Computed values

PBEsol predicts that Cs₂LiBiBr₆ (Fm-3m, #225) (uniaxial [111] strain of -1%) has a volume of 33.6 Å3/atom.
r2SCAN+D3(BJ) predicts that ScCu₂InO₄ (C2/m, #12) ((001)-plane biaxial strain: -2.25%, cell clamped out of plane) has a calculated band gap of 1.68 eV.
MACE-MPA-0 (machine-learned potential) predicts that MgP₂O₆ (magnesium metaphosphate) (P4₂/mnm, #136) has a stiffness matrix element C44 of 165.2 GPa and a VRH Poisson's ratio of 0.215.
SevenNet-0+D3(BJ) (machine-learned potential) gives Y₂OTe₂ (P-6m2, #187) (uniaxial [0001] strain of +2%) an energy difference ΔE with respect to the unstrained lattice of 4.248 meV/atom and a uniaxial stress σ (positive in tension) of 2.510 GPa.